Simulation summary

1. Na2Li10Sn3Sb (space group No. 123): DFT (r2SCAN) bulk modulus 29 GPa